Simulation summary

1. CaNi<sub>2</sub>Cd<sub>2</sub>Zn (space group P6/mmm): r2SCAN ΔH<sub>f</sub> -0.17 eV/atom
2. AgBiF<sub>4</sub> (space group P4/mmm): r2SCAN ΔH<sub>f</sub> -2.12 eV/atom
3. K<sub>2</sub>TlVO<sub>4</sub> (space group I-42m): r2SCAN+rVV10 ΔH<sub>f</sub> -2.08 eV/atom
4. CsKSe (space group P-62m): r2SCAN+rVV10 ΔH<sub>f</sub> -1.32 eV/atom
5. K<sub>2</sub>OsTaO<sub>6</sub> (space group Fm-3m): r2SCAN ΔH<sub>f</sub> -2.19 eV/atom
6. sodium hydroxide (space group Pna2<sub>1</sub>): PBE ΔH<sub>f</sub> -1.32 eV/atom; vs measured: NaOH (rhombic, Cmcm): formation enthalpy = -425 kJ/mol (298 K)
7. Ba<sub>2</sub>MnAs<sub>2</sub> (space group Ibam): r2SCAN ΔH<sub>f</sub> -1.19 eV/atom
8. Ca2Co3O7 (space group C2/m): r2SCAN ΔH<sub>f</sub> -1.87 eV/atom
9. KLiBeF<sub>4</sub> (space group P6<sub>3</sub>): PBE ΔH<sub>f</sub> -3.11 eV/atom
10. MnBr2 (space group P-3m1): r2SCAN+rVV10 ΔH<sub>f</sub> -1.22 eV/atom; vs measured: formation enthalpy = -384.9 kJ/mol, or -1.33 eV/atom (hexagonal, 298 K)
11. Y<sub>4</sub>Zr<sub>3</sub>O<sub>12</sub> (space group R3): r2SCAN ΔH<sub>f</sub> -3.81 eV/atom
12. RaLu2O4 (space group Cmcm): r2SCAN ΔH<sub>f</sub> -3.44 eV/atom
13. ThSbF (space group P4/nmm): r2SCAN ΔH<sub>f</sub> -2.33 eV/atom
14. S2Br2 (space group I-4): r2SCAN+D4 ΔH<sub>f</sub> -0.01 eV/atom
15. VPS (space group Pmn2<sub>1</sub>): r2SCAN ΔH<sub>f</sub> -0.75 eV/atom
16. Be4Al5Mo3O16 (space group Pm): r2SCAN+U ΔH<sub>f</sub> -2.91 eV/atom
17. Cs2CrAs2 (space group Ibam): r2SCAN+rVV10 ΔH<sub>f</sub> -0.49 eV/atom
18. LaBiCo2O6 (space group P4mm): r2SCAN ΔH<sub>f</sub> -1.82 eV/atom
19. RuPdPt<sub>7</sub>Pb (space group I4/mmm): r2SCAN ΔH<sub>f</sub> -0.07 eV/atom
20. Na<sub>3</sub>Pd<sub>3</sub>Hg<sub>2</sub> (space group I-42d): r2SCAN ΔH<sub>f</sub> -0.22 eV/atom
21. Li<sub>3</sub>IrO<sub>4</sub> (space group P-1): r2SCAN ΔH<sub>f</sub> -1.63 eV/atom
22. CaBe(CO<sub>3</sub>)<sub>2</sub> (space group C2): HSE06 ΔH<sub>f</sub> -2.17 eV/atom
23. LiMnCrCl<sub>6</sub> (space group R3): r2SCAN ΔH<sub>f</sub> -1.65 eV/atom
24. LiLa(CN<sub>2</sub>)<sub>2</sub> (space group C2/c): r2SCAN ΔH<sub>f</sub> -0.85 eV/atom
25. Li<sub>3</sub>(BF<sub>4</sub>)F<sub>2</sub> (space group P-3m1): r2SCAN ΔH<sub>f</sub> -3.05 eV/atom
26. lithium cobalt phosphate (space group Pc): PBE+U ΔH<sub>f</sub> -2.31 eV/atom
27. Rb<sub>2</sub>AgYCl<sub>6</sub> (space group Fm-3m): r2SCAN+rVV10 ΔH<sub>f</sub> -2.17 eV/atom
28. CsSi<sub>2</sub>O<sub>3</sub>N (space group Imma): r2SCAN+rVV10 ΔH<sub>f</sub> -2.46 eV/atom
29. CsCr(SeO<sub>4</sub>)<sub>2</sub> (space group P-3): r2SCAN ΔH<sub>f</sub> -1.32 eV/atom
30. BaCdO2 (space group Pnma): r2SCAN+rVV10 ΔH<sub>f</sub> -2.12 eV/atom
31. LaMn<sub>2</sub>Ni<sub>4</sub> (space group P6<sub>3</sub>/mmc): r2SCAN ΔH<sub>f</sub> -0.18 eV/atom
32. Ba<sub>3</sub>AlO<sub>4</sub>Cl (space group I4/mcm): r2SCAN ΔH<sub>f</sub> -2.88 eV/atom